1. HgBe3S3Se (P3m1): LDA (remark: doubtful: it includes the strain energy of another functional's geometry) formation energy per atom -0.76 eV atom⁻¹
2. Ca₃CdPbPt₃ (No. 166): GGA-PBEsol formation energy per atom -0.24 eV atom⁻¹